When HfSnO4 in Cmmm, #65 (-2.25% biaxial strain in the (100) plane) is calculated with r²SCAN, the calculated smallest valence-to-conduction band gap at the same k-point is 3.279 eV.
We ran evGW0@r2SCAN on Pb2Nb2O7 in C2/m, #12 (on the lattice of Sn2Nb2O7) and found that its calculated smallest valence-to-conduction band gap at the same k-point is 4.371 eV.
We ran DD-PBE0 on Li3AgCl4 in R3m and found that its calculated smallest valence-to-conduction band gap at the same k-point is 6.048 eV.
We ran SCAN0 on LiInSeTe in R3m and found that its calculated smallest valence-to-conduction band gap at the same k-point is 2.807 eV.